Computed values

When Au2InSbSe4 in P1, triclinic (300 K) is calculated with r2SCAN+rVV10, the median heat-carrier speed in the least thermally conductive direction is 0.76 km s⁻¹ and the median heat-carrier lifetime in the least thermally conductive direction is 9.0 ps.